ordered Ga0.8Al0.2As0.2Sb0.8 (space group Cm) by PET-OMat-S+D3(BJ) (machine-learned potential) => bulk modulus B0 53 GPa
Ag3Au5Sn (space group Imm2) by DFT (PBEsol) => computed Eg 0.00 eV
K2ScBiTe4 (space group P2/m), Sn_{Bi} center, 1 of 4 replaced by DD-RSH-CAM => computed maximum gap around the Fermi energy 1.226 eV, computed HOMO-LUMO energy gap ΔEHL 0.262 eV, max. atomic spin moment ms 0.156 μ_B
Ti2W2AlC3 (space group P63mc), B substituting for C (site 1 of 3), 4.17% B by DFT (r2SCAN) => unit-cell edge length a 3.033 angstrom, unit cell dimension c 23.69 angstrom, average distance from the dopant site to its 6 nearest neighbors 2.159 angstrom, lattice volume change on a per-atom basis 0.202 %
LaGaTeS (space group Pm) by DFT (r2SCAN) => theoretical density 5.769 g/cc, average distance from each atom to its closest neighbor 2.745 angstrom, unit-cell edge length a 6.115 angstrom, b-axis lattice constant 4.335 angstrom, unit cell dimension c 7.999 angstrom, conventional unit-cell parameter β 90.01 °
BaSr3Bi2S (space group I4mm) by hybrid DFT (HSE06) => theoretical density 5.166 g/cc, average distance from each atom to its closest neighbor 3.068 angstrom, unit-cell edge length a 5.520 angstrom, unit cell dimension c 17.94 angstrom, mean Sr–neighbor distance (2 nearest neighbors) 2.915 angstrom, mean Ba–neighbor distance (2 nearest neighbors) 3.373 angstrom
MgZn2S3(010) slab (space group Imm2), 11.6 Å thin film by sX-LDA => computed minimum direct energy gap 3.414 eV
BaCuSi(100) slab (space group P4/nmm), 8.3 Å thin film by rev-vdW-DF2 (remark: doubtful: it includes the strain energy of another functional's geometry) => E_surf 0.79 J/m²
UCu2Si2(100) slab (space group I4/mmm), 5.8 Å thin film by DFT (r2SCAN) (remark: doubtful) => E_surf 1.81 J/m²
YZrN2 (space group P4/mmm), neutral V_{Y} center, 32-atom host supercell, chemical potentials taken from the elemental phases by DFT (r2SCAN) => ΔEf 4.51 eV
LaNiCu2 (space group R3m), neutral Cu_{Ni} center, 32-atom host supercell, chemical potentials taken from the elemental phases by vdW-DF-C09 (remark: doubtful: it includes the strain energy of another functional's geometry) => ΔEf 0.06 eV
LaTi2Ga4 (space group I4/mmm), (100) surface, 3.4 Å film by HISS => computed Eg 0.00 eV
TaNiTe2 (space group Pmna) by rVV10 => electronic DOS in a window of about ±0.4 eV centered on the Fermi energy 0.485 states/eV per atom
HfZrMoIr(110) slab (space group F-43m), 4.6 Å thin film by TASK => electronic DOS in a window of about ±0.2 eV centered on the Fermi energy 0.871 states/eV per atom
BaMgAg (space group Pnma) by DFT (PBEsol) => mean atomic volume 29.2 Å3/atom
KMgH9C2O10 (space group P-1), neutral H_{i} center, 46-atom host supercell, chemical potentials taken from the elemental phases by PBEsol+D3 (remark: doubtful: it includes the strain energy of another functional's geometry) => ΔEf 2.30 eV
ScAgGe (space group P-6m2) by DFT (PBEsol) => lowest Γ-point phonon frequency excluding acoustic modes (imaginary reported as negative) 94.41 cm-1
r-TiAl2, Ag_{Ti} center, 1 of 8 replaced by MS-PBEl (remark: doubtful: it includes the strain energy of another functional's geometry) => ΔE_sub 1.34 eV
CaCu2GaGe(100) slab (space group Imm2), 12.0 Å thin film by r2SCAN+SOC => workfunction 3.50 eV
BaPb2Br3I3 (space group P-6) by hybrid DFT (HSE06) => computed Eg 3.54 eV
In2HfO5(001) slab (space group Cmcm), 16.1 Å thin film by hybrid DFT (HSE06) => valence band maximum below the vacuum level 6.83 eV
ZrCoCu2(100) slab (space group I4/mmm), 5.4 Å thin film by DFT (PBEsol) => E_surf 2.37 J/m²
MoCoP (space group Pnma), (100) surface, 11.5 Å film by HISS => computed Eg 0.00 eV
Mn2Pd6Ag (space group C2/m), (100) surface, 12.3 Å film by DFT (PBEsol) (remark: not the ground state) => electronic DOS in a window of about ±0.2 eV centered on the Fermi energy 0.774 states/eV per atom, near-EF spin polarization 3.52 %, max. atomic spin moment ms 4.143 μ_B